DFT results

[PBE] trigonal VCr2Ta3C6 (P3, #143): volume = 11 Å³ per atom
[LDA] PbSiC2 (P3m1): volume = 14 Å³ per atom